Simulation summary

- a bilayer of GaSe-type GaInSe2 (Se-In-Ga-Se from the bottom) on ZrSe2 in AbC BccB stacking, sites lettered from the bottom, anions in capitals, strained to a common lattice: optB86b-vdW (remark: not checked against measurements; sensitive to the choice of valence shells) energy relative to AbC AbbA stacking 16.70 meV per unit cell, interlayer separation measured between the facing planes of atoms 3.129 Å
- bare W(110), C atom (in C8H10O2Ru; bonded to 3 H and C; one of 2 alike) of the adsorbed product of the step Ru(dmbd)(CO)3 → Ru(dmbd)(CO)2* + CO* (dmbd = 2,3-dimethylbutadiene), coverage 0.88 per nm²: PBEsol ΔSCF on r2SCAN+rVV10 geometries (remark: its lab check passed, but had no case like this; the product may have lower forms) C 1s binding energy (referenced to the Fermi level, calibrated to one measured line) 284.52 eV
- (101)-oriented alpha-cristobalite SiO2 with 4.9 Q3 Si-OH surface sites per nm², band of the torsion of OH bonded to Si (mixed with the bend of OH bonded to Hf; the higher in wavenumber of 2 such; one mode per cell) at the reacting site before the step O-Hf(C5H5)(OH)2* + H2O → O-Hf(OH)3* + CpH (earlier: HfCp(NMe2)3 binds at O-H and loses NMe2 as HNMe2, then H2O replaces the grafted group's NMe2 with OH, releasing HNMe2 (twice)), 1.6 nm² supercell: rev-vdW-DF2 (remark: such values missed their lab check in r2SCAN+rVV10) harmonic frequency ω 855 1/cm
- adsorbed SiCl4 on the silicon-terminated (10-12) surface of TaSi2 already bearing 6.5 CH3 per square nanometer, 1.53 nm² surface supercell: rev-vdW-DF2 (remark: this method missed its lab check on clean surfaces; the surface itself rearranges) adsorbate binding energy (negative = attractive) -0.35 eV, ΔE_ads relative to the clean surface (positive = weaker adsorption) 0.06 eV
- beta-gallium(III) oxide, defect pair of a Ga interstitial and a Ca dopant on a Ga site, most stable geometry for each charge state: DD-r2SCAN (remark: not checked against measurements) ΔV_rel (q = +2, EF = EV) 18.1 Å3, ΔV_rel (q = +2, EF = EC) 32.5 Å3, dΔE_f/dε for (001) in-plane biaxial strain (positive in tension), q = +2, εF = 0 at the VBM -139 meV/%, formation energy change per unit tensile strain under [100] uniaxial stress, q = +2, EF at the valence band maximum -60 meV/%
- adsorbed CH2OH on Rh(111) (cyclopentadienyl precoverage 1.9 nm⁻²), 1.57 nm² surface supercell: RPBE//rev-vdW-DF2 (remark: the same calculation in rev-vdW-DF2 missed its lab check on clean surfaces; the clean surface's cell may differ in width) ΔE_ads relative to the clean surface (positive = weaker adsorption) 0.16 eV
- bare Ge(100) with asymmetric dimers in a p(2×2) arrangement, reaction SiH2Cl2 → SiH2Cl* + Cl* (dissociative adsorption), surface cell area 1.28 nm²: rev-vdW-DF2//r2SCAN+rVV10 (remark: r2SCAN+rVV10 missed its lab check on barriers; a barrierless path may exist) Ea from the adsorbed state 0.30 eV, saddle-point energy relative to the separated reactants -0.09 eV, Ea,rev 1.05 eV, max(Ej − Ei) over all states i and later states j of the reaction path 0.30 eV
- c-[C(CH)CCCCH(O)]* → CHC(C)CH(O)CC* on Ir(100): harmonic transition-state theory on r2SCAN+rVV10//rev-vdW-DF2 (remark: the same calculation in rev-vdW-DF2 missed its lab check on barriers) log10(kf/s⁻¹) at 200 °C 5.2, log10(kf/s⁻¹) at 300 °C 6.7, log10(kf/s⁻¹) at 400 °C 7.7, log10 of the reverse rate constant in s⁻¹ at 300 °C 3.2